Simulation summary

## Cu2InFeSe4 [No. 121]
r²SCAN results
cell length a: 5.710 Å
cell length c: 11.23 Å
crystal density: 5.567 g cm⁻³
avg. NN distance r_NN: 2.436 Å
min. internuclear distance: 2.411 Å

## SrHOCl [P63mc], Br substituting for Cl, 1 in 8
r²SCAN results
cell length a: 4.157 Å
cell length c: 10.03 Å
average distance from the impurity site to the 13 nearest atoms: 3.220 Å
change in cell volume per atom: 1.155 %

## Ag2HgSiS4 [No. 31], point defect In_Hg, 1 out of 4
r²SCAN results
cell length a: 7.823 Å
b-axis lattice constant: 6.983 Å
cell length c: 6.624 Å
average distance from the impurity site to the 4 nearest atoms: 2.647 Å
change in cell volume per atom: 1.058 %

## MnFe3Ni8 [No. 5], point defect Co_Fe (next to 12 Ni), 1 out of 12
PBEsol results
cell length a: 4.928 Å
b-axis lattice constant: 4.930 Å
cell length c: 10.94 Å
average distance from the impurity site to the 12 nearest atoms: 2.459 Å
change in cell volume per atom: -0.141 %